1. In2NP (P3m1, trigonal), Sn incorporated on the P sublattice (site 3 of 4), 8.33% Sn: SOGGA theoretical gap between filled and empty levels 0.000 eV
2. Au2CuIn2Sn (P-4m2, tetragonal), Cd incorporated on the In sublattice (4-fold site), 1 in 8: r²SCAN+SOC density of states within about 0.4 eV of the Fermi level 0.360 states/eV per atom
3. Sn3Te (P4/mmm, tetragonal), I incorporated on the Te sublattice, 1 in 8: PET-MAD-S 1.6 (machine-learned potential) substitution energy 0.11 eV
4. AsCaHMn (P4/nmm, tetragonal): DFT (PBEsol) density of states within about 0.4 eV of the Fermi level 0.399 states/eV per atom, spin polarisation near the Fermi level -25.04 %, largest spin moment on one atom 1.765 μB
5. Mo2S3Se3Ti (Cm, monoclinic), Bi incorporated on the S sublattice (next to 1 Mo and 2 Ti), 1 in 9: r²SCAN+D3(BJ)-ATM (remark: doubtful: a missing or small moment may come from starting with too little spin, or none) theoretical gap between filled and empty levels 0.000 eV
6. AuIn4Rh(101) surface (P4/mmm, tetragonal), 14.8 Å film: hybrid DFT (HSE06) (remark: doubtful) density of states within about 0.2 eV of the Fermi level 0.393 states/eV per atom
7. AlIn2P3 (C2221, orthorhombic), neutral P on the Al site, 24-atom cell: hybrid DFT (HSE06) theoretical widest gap near the Fermi level 0.718 eV, theoretical gap between filled and empty levels 0.000 eV
8. monoclinic BaBiO3 (C2/m, monoclinic), Ag incorporated on the Bi sublattice (site 1 of 2), 1 in 6: WC (remark: doubtful: it includes the strain energy of another functional's geometry) substitution energy 2.84 eV
9. HgSe(100) surface (Pmn21, orthorhombic), 7.9 Å film: DFT (LDA) (remark: doubtful: a label or description may not fit the structure that was computed) electron affinity 4.89 eV
10. IrO6Sr3 (P21/c, monoclinic), neutral O-site vacancy (site 1 of 3), 40-atom cell: r²SCAN+D3(BJ)-ATM (remark: not the ground state) net spin moment of the cell 8 μB, largest spin moment on one atom 1.337 μB
11. MoSi2Ta3 (Fmm2, orthorhombic): PET-OMat-S (machine-learned potential) formation energy -0.49 eV per atom
12. As4Ca2NbNi3 (C222, orthorhombic), Pb incorporated on the As sublattice (site 3 of 3), 1 in 12: r²SCAN+SOC (remark: doubtful: it includes the strain energy of another functional's geometry) substitution energy 1.92 eV
13. Nb5Te4 (I4/m): HISS density of states within about 0.4 eV of the Fermi level 0.440 states/eV per atom
14. Al5P2Sb3(100) surface (Imm2, orthorhombic), 8.3 Å film: DFT (r2SCAN) surface energy 0.69 J/m²
15. Ge6Hf4Ru7 (Im-3m, cubic), neutral Ru on the Hf site, 34-atom cell: DFT (r2SCAN) density of states within about 0.4 eV of the Fermi level 0.613 states/eV per atom
16. wurtzite ZnO (P63mc): DD-r²SCANH theoretical widest gap near the Fermi level 3.344 eV, theoretical gap between filled and empty levels 3.344 eV; vs experimental value: band gap 3.44 eV (0 K)
17. Mn2Fe3Al4 (P-3m1), (10-10) surface, 3.5 Å film: DFT (r2SCAN) work function 4.10 eV
18. Ti2Rh3Cu (P-3m1): HISS density of states within about 0.4 eV of the Fermi level 0.192 states/eV per atom
19. Ca6S5 (C2/m, monoclinic): hybrid DFT (HSE06) theoretical widest gap near the Fermi level 2.285 eV, theoretical gap between filled and empty levels 0.938 eV
20. Sr2Ag3GaAl4 (P-4m2): hybrid DFT (HSE06) elastic constant C33 83.90 GPa, elastic constant C44 29.07 GPa, Poisson's ratio (Hill average) 0.310
21. HfTiN2O (I4mm), Ga substituting for Ti, 1 in 5: hybrid DFT (HSE06) (remark: doubtful: it includes the strain energy of another functional's geometry) substitution energy 6.05 eV
22. In3N8Sc3Y2 (P-4m2, tetragonal), neutral Y on the In site (site 3 of 3), 32-atom cell, from the pure elements: DFT (PBEsol) formation energy -4.18 eV
23. Na2YTlBr6 (R3): DD-RSH-CAM theoretical widest gap near the Fermi level 6.427 eV, theoretical gap between filled and empty levels 6.427 eV
24. SnS (Cmc21), sheet, 1 layer: r²SCAN+rVV10 formation energy -0.44 eV per atom
25. Pb3SSe4Sn2(100) surface (I4/mmm, tetragonal), 4.2 Å film: r²SCAN+rVV10 electron affinity 3.32 eV
26. Ba2In2O5 (P4/mmm, tetragonal): hybrid DFT (HSE06) formation energy -2.06 eV per atom
27. Al3Y3Zn2 (Cmcm, orthorhombic): vdW-DF-cx density of states within about 0.4 eV of the Fermi level 0.701 states/eV per atom
28. COTi2, thin (110)-oriented layer, about 8 Å thick, with Mn for the outermost Ti: DFT (PBEsol) work function 4.67 eV
29. CuHf5Sb3 (P63/mcm, hexagonal), Bi incorporated on the Sb sublattice, 1 in 12: DFT (PBEsol) density of states within about 0.4 eV of the Fermi level 0.548 states/eV per atom
30. BeGeSb2(110) surface (I-42d, tetragonal), 4.1 Å film: DFT (r2SCAN) electron affinity 4.48 eV
31. Cd2MgO8Zn5 (Pm, monoclinic), neutral Zn-site vacancy (site 2 of 5), 32-atom cell: optPBE-vdW (remark: doubtful: the moment doesn't fit the electron count, so bands are partly filled on this k-mesh) theoretical widest gap near the Fermi level 0.766 eV, theoretical gap between filled and empty levels 0.000 eV
32. MoRh4 (I4/m): DFT (PBEsol) theoretical band gap 0.00 eV